{"compound": "β-silicon nitride", "system": "arsenic substitutional on silicon, defect charge +1, conc. 1E20 cm-3, w/o free-carrier scattering, directional avg.", "method": "HSE06 (partly with r2SCAN force constants) + T-matrix and Boltzmann transport", "remark": "the same calculation in r2SCAN missed its lab check on dopants that give free carriers; the defect's scattering is probably a little low; this method makes the pure crystal's conductivity far too high", "added thermal resistivity at 300 K [m K/kW]": 3.8}